Computed values

ScAlCl$_6$, 2D sheet by PBEsol (remark: doubtful) -> hole mass (harmonic mean over directions) 0.924 m_e
monoclinic Mg$_3$SnSi$_2$O$_8$ (C2/m) by PBEsol -> hole mass (harmonic mean over directions) 2.339 m_e
trigonal NaK$_5$P$_2$ (P3m1) by PBEsol+D3(BJ) (remark: doubtful) -> hole mass (harmonic mean over directions) 1.758 m_e
orthorhombic AlGaS$_2$Se (Cmc2$_1$), biaxially strained by +1.6% in the (010) plane, cell otherwise fixed by r²SCAN+D3(BJ) -> hole mass (harmonic mean over directions) 0.781 m_e, energy relative to the unstrained cell 5.528 meV/atom, mean in-plane stress, positive in tension 2.736 GPa
trigonal Pb$_5$HgSe$_3$Te$_3$ (P3m1) by PBEsol -> hole mass (harmonic mean over directions) 0.316 m_e
monoclinic C$_6$H$_3$Cl$_3$ (C2/c), (001)-plane biaxial strain: -2.4% by r²SCAN+rVV10 -> hole mass (harmonic mean over directions) 1.788 m_e, energy relative to the unstrained cell 1.414 meV/atom, mean in-plane stress, positive in tension -0.661 GPa
rhombohedral Zn$_2$SSe (R3m), under 3 GPa pressure by PBEsol+D3 -> hole mass (harmonic mean over directions) 0.301 m_e
monoclinic C$_2$N$_2$O$_6$S$_2$ (C2/c), under 1.5 GPa pressure by LDA (remark: doubtful) -> hole mass (harmonic mean over directions) 6.725 m_e
orthorhombic cadmium aluminum oxide (Imma), (001)-plane biaxial strain: +4.5% by r2SCAN -> hole mass (harmonic mean over directions) 1.100 m_e, energy relative to the unstrained cell 32.34 meV/atom, mean in-plane stress, positive in tension 10.10 GPa
BeLi2F4 (I-42m) by PBEsol -> hole mass (harmonic mean over directions) 2.061 m_e
orthorhombic RbKC$_2$O$_2$ (Cmcm), -3% uniaxial strain parallel to [010] by HSE06 (remark: doubtful) -> hole mass (harmonic mean over directions) 2.494 m_e
orthorhombic InAlSe$_3$ (Cmc2$_1$) by r²SCAN+D3(BJ) -> hole mass (harmonic mean over directions) 0.693 m_e
C10H12Sb2O4 (P-1) by r²SCAN+D3(BJ) (remark: doubtful) -> hole mass (harmonic mean over directions) 4.659 m_e
monoclinic AlBNP (C2/m), at the lattice parameters of GaBNP by MGGAC (remark: doubtful) -> hole mass (harmonic mean over directions) 0.623 m_e
Cd4SeSTe2 (I-4) by r2SCAN -> hole mass (harmonic mean over directions) 0.256 m_e
tetragonal CsKNa$_2$Mg$_4$P$_4$ (I4mm) by HSE06 (remark: doubtful) -> hole mass (harmonic mean over directions) 0.715 m_e
tetragonal Tl$_2$MnSiSe$_4$ (I$\bar{4}$2m) by PBEsol -> hole mass (harmonic mean over directions) 1.230 m_e, shear modulus (Hill average) 13.27 GPa, Young's modulus (Hill average) 34.96 GPa, largest spin moment on one atom 4.199 μB, Poisson's ratio (Hill average) 0.318, longitudinal speed of sound in a polycrystal 2.726 km/s
trigonal SrPb$_2$As$_2$ (P$\bar{3}$m1) by r2SCAN -> hole mass (harmonic mean over directions) 0.273 m_e, shear modulus (Hill average) 6.34 GPa, Young's modulus (Hill average) 18.06 GPa, elastic constant C11 56.06 GPa, elastic constant C12 52.73 GPa
monoclinic MgBePbSiAs$_4$ (C2) by r2SCAN -> hole mass (harmonic mean over directions) 0.377 m_e
rhombohedral ScGe$_3$O$_6$H$_3$ (R3m) by LDA (remark: doubtful) -> hole mass (harmonic mean over directions) 4.082 m_e
triclinic MgCdHg$_2$Se$_4$ (P$\bar{1}$), (010)-plane biaxial strain: +2.4% by r2SCAN -> hole mass (harmonic mean over directions) 0.751 m_e, energy relative to the unstrained cell 3.145 meV/atom, mean in-plane stress, positive in tension 0.816 GPa
rhombohedral caesium iodate (R3m) by mBJ -> hole mass (harmonic mean over directions) 1.201 m_e
PNbO4 (C2/c) by TASK -> hole mass (harmonic mean over directions) 2.543 m_e, median energy of the optical transitions 7.400 eV
monoclinic lead diphosphate (C2/m) by mBJ -> hole mass (harmonic mean over directions) 0.919 m_e, median energy of the optical transitions 10.10 eV
Cu3AgCd2Si2Se4Te4 (C2), on the lattice of Cu3AgCd2Si2S4Te4 by r2SCAN -> hole mass (harmonic mean over directions) 0.312 m_e
Na2PtC6N6 (P-31m), +0.5% biaxial strain in the (0001) plane by r2SCAN (remark: doubtful) -> hole mass (harmonic mean over directions) 3.117 m_e
Ga2ScAlO6 (C2/m) by r2SCAN -> hole mass (harmonic mean over directions) 1.197 m_e
triclinic C$_6$H$_6$B$_2$F$_2$O$_4$ (P$\bar{1}$) by r²SCAN+D4 (remark: doubtful) -> hole mass (harmonic mean over directions) 3.541 m_e
triclinic C$_{12}$H$_{14}$N$_4$O$_6$Zn (P$\bar{1}$), under 0.5 GPa pressure by LDA (remark: doubtful) -> hole mass (harmonic mean over directions) 2.621 m_e
monoclinic CBr4 (C2/c), at 4 GPa by rVV10 -> hole mass (harmonic mean over directions) 3.249 m_e
Sn2Cd4Se3Te3 (Cm) by r2SCAN -> hole mass (harmonic mean over directions) 0.547 m_e
cubic strontium monoselenide (Pm$\bar{3}$m), at the lattice parameters of BaSe by LDA -> hole mass (harmonic mean over directions) 0.365 m_e